At the DFT-HSE06 level, Rb2ZnCl4 (rubidium tetrachlorozincate) (Pnma, No. 62) shows a computed lowest direct bandgap of 5.98 eV and a computed band gap including spin-orbit coupling of 5.97 eV.
According to DFT-r2SCAN, Ni4RhPt (P4/mmm, No. 123) has a smallest nickel–nickel separation d_min of 2.47 Å, a Ni–Rh nearest-neighbor distance of 2.58 Å and a Ni–Pt nearest-neighbor distance of 2.62 Å.